Computed values

| formula | space group | theory | remark | ΔH<sub>mix</sub> relative to Pb<sub>2</sub>BiI (R-3m) and Pb<sub>2</sub>BiBr (R-3m) [meV per atom] |
|---|---|---|---|---|
| ordered Pb<sub>2</sub>BiI<sub>0.5</sub>Br<sub>0.5</sub> | No. 10 | HSE06 | doubtful: it includes the strain energy of another functional's geometry | 4.044 |